Task: estimate the r²SCAN+rVV10 result for bis(ethylcyclopentadienyl)ruthenium adsorbed on a full inhibitor layer of 3-hexyne (bound by hexyne → C6H9* + ½ H2; 2.8 per nm²) on bare TiN(100) slab (1.78 nm² cell) (remark: its electronic state is in doubt).
Answer: minimum Ru(molecule)–H(inhibitor) distance 2.93 Å, precursor Ru height above the top non-hydrogen atom of the undisturbed layer 1.8 Å and net Bader charge of the adsorbed molecule 0.01 e